Calculated properties

When TiSnSe4 (P3m1) (P3m1 order with 50% unlike pairs) is calculated with MACE-MPA-0 (machine-learned potential) (remark: doubtful: it includes the strain energy of another functional's geometry), the E_rel (reference: P3m1 ordering, 0% unlike pairs) is 5.711 meV/atom.